Simulation summary

crystal & system & functional & result \\
\hline
encounter complex of NiCl2 and SiH2Cl2 en route to the oxidative-addition product Ni(SiH2Cl)Cl3 in the gas phase & triplet & ωB97X-D3(BJ) & entropy with respect to the infinitely separated reactants (298 K, 1 bar) -133.4 J/(mol K); net Hirshfeld charge on the first reactant moiety -0.16 e; integrated spin density on the atoms of reactant 1 1.94 \\
gas-phase complex formed between In(CH3)3 and CH3C(O)OH before protolysis releases CH4 and leaves In(CH3C(O)O)(CH3)2 & singlet & ωB97X-D3(BJ) & entropy with respect to the infinitely separated reactants (298 K, 1 bar) -161.4 J/(mol K); net Hirshfeld charge on the first reactant moiety -0.14 e \\
intermediate of the gas-phase reaction Hf(CH3O)3Cp + Si(OH)3(Si(OH)3) → Hf(Si(OH)3)(CH3O)2Cp + Si(OH)3(OCH3) & singlet, whose only reacting bonds are the old Hf-O and the new Si-O; second reactant: a molecular model of an oxygen vacancy, which is an Si-Si bond; surface modeled: silica & ωB97X-D3(BJ) & entropy with respect to the infinitely separated reactants (298 K, 1 bar) -256.1 J/(mol K); length of the shorter additional bond between the reactants (Hf-O) 2.26 Å; bond order (Mayer) of the shorter extra hafnium–oxygen bond joining the two reactants 0.48; Hf···O separation in the longer of the additional bonds joining the reactants 2.35 Å; MBO(Hf–O) for the longer additional inter-reactant bond 0.37; net Hirshfeld charge on the first reactant moiety 0.12 e \\
complex of Ta(CH3O)(CH3)4 with Al(CH3O)(CH3)2 formed when Ta(CH3O)2(CH3)3 and Al(CH3)3 exchange ligands in the gas phase & singlet & ωB97X-D3(BJ) & entropy with respect to the infinitely separated reactants (298 K, 1 bar) -222.2 J/(mol K); length of the additional O-Al bond between the two reactants 1.83 Å; Mayer bond index of the additional O–Al bond joining the two reactants 0.62; net Hirshfeld charge on the first reactant moiety 0.11 e \\
product complex of the gas-phase ligand exchange MoO2(acac)2 + SiH(CH3)3 → MoH(O)2(acac) + Si(CH3)3(OC(CH3)(CHC(CH3)(O))) & singlet; acac: acetylacetonate & ωB97X-D3(BJ) & entropy with respect to the infinitely separated reactants (298 K, 1 bar) -175.3 J/(mol K); net Hirshfeld charge on the first reactant moiety -0.09 e \\
the reactant complex of the gas-phase protolysis Ti(CH3CH(CH3)O)4 + HCOOH → Ti(CH3CH(CH3)O)3(HCOO) + CH3CH(CH3)OH & singlet & ωB97X-D3(BJ) & entropy with respect to the infinitely separated reactants (298 K, 1 bar) -178.3 J/(mol K); net Hirshfeld charge on the first reactant moiety -0.03 e \\
encounter complex in the gas-phase protolytic reaction of SiF4 with (CH3)3CNH2 yielding SiF3NHC(CH3)3 and HF & singlet & ωB97X-D3(BJ) & entropy with respect to the infinitely separated reactants (298 K, 1 bar) -159.5 J/(mol K); net Hirshfeld charge on the first reactant moiety -0.31 e \\
reactant complex of the gas-phase oxidative addition CuCp + SiH2Cl2 → Cu(SiH2Cl)CpCl & singlet & ωB97X-D3(BJ) & entropy with respect to the infinitely separated reactants (298 K, 1 bar) -144.3 J/(mol K); length of the additional Cu-H bond between the two reactants 1.54 Å; Mayer bond index of the additional Cu–H bond joining the two reactants 0.47; net Hirshfeld charge on the first reactant moiety 0.08 e \\
reaction intermediate along the gas-phase insertion pathway from HfF4 and SiF2 to Hf(SiF3)F3 & singlet, with both the old and the new bonds & ωB97X-D3(BJ) & entropy with respect to the infinitely separated reactants (298 K, 1 bar) -172.0 J/(mol K); length of the additional Hf-F bond between the two reactants 2.26 Å; Mayer bond index of the additional Hf–F bond joining the two reactants 0.30; net Hirshfeld charge on the first reactant moiety -0.05 e \\
the reactant complex of the gas-phase ligand exchange InF3 + Ga(CH3)3 → In(CH3)F2 + Ga(CH3)2F & singlet & ωB97X-D3(BJ) & entropy with respect to the infinitely separated reactants (298 K, 1 bar) -140.5 J/(mol K); net Hirshfeld charge on the first reactant moiety -0.28 e \\
reactant complex of the gas-phase abstraction Al(CH3CH(CH3)O)(CH3)2 + F → Al(CH3CH(CH3)O)(CH2)(CH3) + HF & doublet & ωB97X-D3(BJ) & entropy with respect to the infinitely separated reactants (298 K, 1 bar) -125.0 J/(mol K); length of the additional Al-F bond between the two reactants 1.67 Å; Mayer bond index of the additional Al–F bond joining the two reactants 1.03; net Hirshfeld charge on the first reactant moiety 0.32 e; integrated spin density on the atoms of reactant 1 0.98 \\
reactant complex of the gas-phase abstraction Ru(acac)3 + CH3 → Ru(CH3C(O)CHC(CH2)O)(acac)2 + CH4 & triplet; acac: acetylacetonate & ωB97X-D3(BJ) & entropy with respect to the infinitely separated reactants (298 K, 1 bar) -104.8 J/(mol K); net Hirshfeld charge on the first reactant moiety 0.01 e; integrated spin density on the atoms of reactant 1 1.03 \\
reactant complex of the gas-phase protolysis MoH2(EtCp)2 + HCOOH → MoH2(EtCp)(HCOO) + EtCpH & singlet; EtCpH: 1-ethylcyclopentadiene & ωB97X-D3(BJ) & entropy with respect to the infinitely separated reactants (298 K, 1 bar) -160.6 J/(mol K); net Hirshfeld charge on the first reactant moiety 0.07 e \\
product complex of the gas-phase protolysis Rh(EtCp)(chd) + HBr → Rh(chd)Br + EtCpH & singlet; EtCpH: 1-ethylcyclopentadiene, chd: 1,3-cyclohexadiene & ωB97X-D3(BJ) & entropy with respect to the infinitely separated reactants (298 K, 1 bar) -160.0 J/(mol K); net Hirshfeld charge on the first reactant moiety 0.30 e \\
product complex of the gas-phase protolysis Cu(iPr-amd) + CH3CH(CH3)OH → Cu(CH3CH(CH3)O) + HiPr-amd & singlet; HiPr-amd: N,N'-diisopropylacetamidine, iPr-amd: N,N'-diisopropylacetamidinate & ωB97X-D3(BJ) & entropy with respect to the infinitely separated reactants (298 K, 1 bar) -180.5 J/(mol K); net Hirshfeld charge on the first reactant moiety 0.37 e \\
reactant complex of the gas-phase ligand exchange Rh(MeCp)(chd) + Al(CH3)3 → Rh(CH3)(chd) + Al(MeCp)(CH3)2 & singlet; chd: 1,3-cyclohexadiene & ωB97X-D3(BJ) & entropy with respect to the infinitely separated reactants (298 K, 1 bar) -186.9 J/(mol K); net Hirshfeld charge on the first reactant moiety 0.24 e \\